Computed values

[r2SCAN with HSE06 band edges] Sr6SnO8 (space group Fm-3m), interstitial O, in the growth that favours it most: formation energy E_f of the defect with charge +2 for a Fermi level at the top of the valence band = 0.97 eV, formation energy E_f of the defect with charge +1 for a Fermi level at the top of the valence band = 0.52 eV, formation energy E_f of the defect with charge 0 for a Fermi level at the top of the valence band = 1.37 eV, formation energy E_f of the defect with charge -1 for a Fermi level at the top of the valence band = 4.08 eV, formation energy E_f of the defect with charge -2 for a Fermi level at the top of the valence band = 7.33 eV